| Crystal | System | Functional | Remark | Result |
|---|---|---|---|---|
| H at an interstitial site near the interface between the MoS₂ monolayer and its amorphous HfO₂ overlayer | interface 2, 0.4 Å deep in monolayer MoS₂, binds 1 O when in charge state +1 and 1 Hf when in charge state -1 | TASK | one site in one model; the same calculation in HSE06 missed its lab check | effective correlation energy U for defect charge q = 0 -2.41 eV |
| As on Ga's site near the interface of Al2O3 on As-terminated GaAs(001) | 5.2 Å into the GaAs from interface 2, the lower As-terminated (001) face of GaAs against Al2O3, at a site bonded to 4 As | DFT-r2SCAN | one site in one model; the same calculation in HSE06 missed its lab check | effective correlation energy U for defect charge q = +1 0.34 eV |
| interstitial O near the Si(001)/Si₂N₂O interface | 0.3 Å on the Si side of interface 2, coordinated by 2 Si at charge 0 and by 2 Si at charge -2 | DFT-r2SCAN | one site in one model; its rebonding leaves an atom further out short of a bond; the defect moves or rebonds away from this site; the same calculation in HSE06 missed its lab check | effective correlation energy U for defect charge q = -1 -1.90 eV |
| interstitial oxygen close to the interface between Al₂O₃ and GaN(0001) | 0.0 Å into the GaN from interface 2, the N face, (000-1), of GaN against Al2O3, bonded to 3 Ga at charge +2, bonded to 3 Al at charge -2 | TASK | one site in one model; includes a wider rearrangement of the stack; the defect moves or rebonds away from this site; not converged with the cell's size; its depth differs with its charge; the same calculation in HSE06 missed its lab check | effective correlation energy U for defect charge q = 0 0.91 eV |
| Si vacancy near the SiO₂/relaxed Si₀.₅Ge₀.₅(001) interface | 0.8 Å into the Si0.5Ge0.5 from interface 2, at a site bonded to 1 Ge + 2 O + 1 Si | HISS | one site in one model; the defect moves or rebonds away from this site; includes a wider rearrangement of the stack; the same calculation in HSE06 missed its lab check | effective correlation energy U for defect charge q = 0 0.36 eV |
| an O vacancy near the interface of Al2O3/SiO2 on Si(001) | 1.4 Å into the amorphous SiO2 from interface 4, the lower (001) face of Si against SiO2, at a site bonded to 2 Si | DFT-r2SCAN | one site in one model; includes a wider rearrangement of the stack; the same calculation in HSE06 missed its lab check | effective correlation energy U for defect charge q = +1 -0.68 eV |
| interstitial H near the Ge(111)/GeO₂ interface | 6.2 Å on the Ge side of interface 1, coordinated by 2 Ge at charge +1 and by 1 Ge at charge -1 | DFT-r2SCAN | one site in one model; the same calculation in HSE06 missed its lab check | effective correlation energy U for defect charge q = 0 -0.22 eV |
| N vacancy near the interface of a SiO₂ layer on the polar faces of GaN | depth 3.2 Å in GaN, interface 2 = N-polar (0001̄) GaN meeting SiO₂, 4 Ga nearest neighbours | TASK | one site in one model; the same calculation in HSE06 missed its lab check | effective correlation energy U for defect charge q = 0 -0.12 eV |
| interstitially incorporated O₂ molecule in amorphous gallium-zinc oxide (Ga:Zn molar ratio of 2:1) | mean over sites beside voids | HISS | a learned potential made the glass; not checked against measurements, and a related check on crystals missed | U_eff 0.15 eV |
| extra O atom at an interstitial site near the amorphous Al₂O₃/amorphous InGa₃Zn₂O₈ interface | 2.2 Å into amorphous InGa₃Zn₂O₈ from interface 1, bonded to 1 Al + 1 In + 1 Zn at charge +2 and to 2 Al + 1 Ga + 1 Zn at charge -2 | DFT-HSE06 | one site in one model; includes a wider rearrangement of the stack; the defect moves or rebonds away from this site; not converged with the cell's size; its depth differs with its charge; this method missed its lab check | effective correlation energy U for defect charge q = 0 1.79 eV; effective correlation energy U for defect charge q = -1 -2.10 eV |
| W vacancy near the interface of a-Al₂O₃ on single-layer WSe₂ | in monolayer WSe₂, 3.2 Å from interface 2, coordinated by 6 Se | TASK | one site in one model; the carrier is trapped on other atoms nearby; the same calculation in HSE06 missed its lab check | effective correlation energy U for defect charge q = 0 1.05 eV; effective correlation energy U for defect charge q = -1 0.67 eV |
| Sb_Si near the SiO₂/Si₃N₄ interface | distance to interface 2 = 1.3 Å, in a-SiO₂, nearest neighbors 1 × N, 3 × O | TASK | one site in one model; the same calculation in HSE06 missed its lab check | effective correlation energy U for defect charge q = 0 0.89 eV |
| interstitial hydrogen close to the interface between Si₃N₄ and GaN(11̄00) | d = 2.2 Å from interface 2 into GaN, 1 N bond(s) for q = +1, 3 Ga bond(s) for q = -1 | HISS | one site in one model; its rebonding leaves an atom further out short of a bond; the defect moves or rebonds away from this site; the H stays a proton, with its electrons on the stack's own atoms; the same calculation in HSE06 missed its lab check | effective correlation energy U for defect charge q = 0 -0.38 eV |
| substitutional nitrogen (N_O) near the interface in an amorphous HfO₂-on-In₃GaZn₂O₈ stack, both layers amorphous | 6.4 Å from interface 1 in a-In₃GaZn₂O₈, coordinated by 1 Ga, 2 In and 1 Zn | TASK | one site in one model; includes a wider rearrangement of the stack; not converged with the cell's size; its depth differs with its charge; the same calculation in HSE06 missed its lab check | effective correlation energy U for defect charge q = +4 -0.22 eV; effective correlation energy U for defect charge q = +3 0.51 eV |
| extra O atom at an interstitial site near the amorphous HfO₂/amorphous In₂O₃ interface | at a depth of 5.0 Å in amorphous In₂O₃ from interface 2, bonded to 2 In + 1 O for q = +2 and to 3 In for q = -2 | DFT-HSE06 | one site in one model; includes a wider rearrangement of the stack; the defect moves or rebonds away from this site; not converged with the cell's size; its depth differs with its charge; this method missed its lab check | effective correlation energy U for defect charge q = +1 -1.12 eV; effective correlation energy U for defect charge q = 0 1.77 eV |
| interstitial O near the interface of amorphous SiO2 on amorphous InGaZnO4 | 3.7 Å into the amorphous InGaZnO4 from interface 1, bonded to 1 O at charge +2, bonded to 2 Ga + 1 In at charge -2 | DFT-r2SCAN | one site in one model; includes a wider rearrangement of the stack; the defect moves or rebonds away from this site; its depth differs with its charge; the same calculation in HSE06 missed its lab check | effective correlation energy U for defect charge q = 0 0.93 eV |
| H interstitial near the SiO₂/4H-SiC(11̄00) interface | amorphous SiO₂ layer, 5.6 Å away from interface 2, bonded to 1 oxygen atom(s) when the charge is +1 and 1 when it is -1 | DFT-r2SCAN | one site in one model; includes a wider rearrangement of the stack; its rebonding leaves an atom further out short of a bond; involves a charge that breaks a bond of the interface's own; the H stays a proton, with its electrons on the stack's own atoms; not converged with the cell's size; its depth differs with its charge; the same calculation in HSE06 missed its lab check | effective correlation energy U for defect charge q = 0 -3.00 eV |
| interstitial H near the interface of HfO2 on GaN(0001) | 0.1 Å into the GaN from interface 2, the N face, (000-1), of GaN against HfO2, bonded to 1 N at charge +1, bonded to 2 Hf at charge -1 | HISS | one site in one model; the H stays a proton, with its electrons on the stack's own atoms; the same calculation in HSE06 missed its lab check | effective correlation energy U for defect charge q = 0 -1.93 eV |
| V_Si near the Al₂O₃/4H-SiC(0001) interface | 1.4 Å from the Al₂O₃/4H-SiC(0001̄) interface (C face, interface 2), on the SiC side, site bonded to 4 C | HISS | one site in one model; the defect moves or rebonds away from this site; includes a wider rearrangement of the stack; not converged with the cell's size; the same calculation in HSE06 missed its lab check | effective correlation energy U for defect charge q = +1 -0.24 eV |
| interstitial H near the interface of amorphous SiO2 on monolayer MoS2 | 5.1 Å into the amorphous SiO2 from interface 2, bonded to 1 O at charge +1, bonded to 1 Si at charge -1 | HSE06+D3(BJ) | one site in one model; its depth differs with its charge; this method missed its lab check | effective correlation energy U for defect charge q = 0 -1.10 eV |
| a Ge vacancy near the interface of Al2O3 on Ge(001) | 3.3 Å into the Ge from interface 1, the upper (001) face of Ge against Al2O3, at a site bonded to 4 Ge | HISS | one site in one model; includes a wider rearrangement of the stack; the defect moves or rebonds away from this site; its rebonding leaves an atom further out short of a bond; not converged with the cell's size; a charge may be bound only by the small cell; the same calculation in HSE06 missed its lab check | effective correlation energy U for defect charge q = 0 0.71 eV; effective correlation energy U for defect charge q = -1 0.19 eV |
| an interstitial O2 molecule in amorphous Ga-Zn oxide (Ga:Zn = 1:2) | at a site beside a void where it rests at charge 0 as a triplet O2 molecule, with O bonded to no metal, and O bonded to Zn at 2.49 Å | HISS | a learned potential made the glass; not checked against measurements, and a related check on crystals missed; one site in one model | U_eff 0.12 eV |
| O at an interstitial site near the interface between the WS₂ monolayer and its amorphous HfO₂ overlayer | 0.1 Å into the monolayer WS2 from interface 1, bonded to 1 S at charge 0, bonded to 1 H + 1 Hf at charge -2 | TASK | one site in one model; the defect moves or rebonds away from this site; the same calculation in HSE06 missed its lab check | effective correlation energy U for defect charge q = -1 -1.62 eV |
| W on Hf's site near the interface of amorphous HfO2 on monolayer WSe2 | 1.8 Å into the amorphous HfO2 from interface 1, at a site bonded to 5 O | TASK | one site in one model; includes a wider rearrangement of the stack; not converged with the cell's size; the same calculation in HSE06 missed its lab check | effective correlation energy U for defect charge q = 0 0.24 eV; effective correlation energy U for defect charge q = -1 0.05 eV |
| interstitial O in amorphous InGaZnO4 | at a site where it rests at charge 0 as a peroxide ion, with O bonded to Ga at 1.87 Å, Zn at 2.24 Å, and O bonded to Zn at 2.02 Å, Zn at 2.17 Å, In at 2.31 Å | HISS | a learned potential made the glass; not checked against measurements, and a related check on crystals missed; a single hole may be bound too weakly; one site in one model; includes a lasting rearrangement of the glass | U_eff -0.83 eV |